With MACE-MPA-0 (machine-learned potential), we obtain for the TiZr2HfN4 (11-20) surface (P-6m2) (slab thickness = 6.2 Å) a surface energy of 2.21 J/m2.

With HSE06, we obtain for a neutral O interstitial in KNbO3 (Amm2) (30-atom cell, from the pure elements) (remark: doubtful: it includes the strain energy of another functional's geometry) a formation energy of 1.82 eV.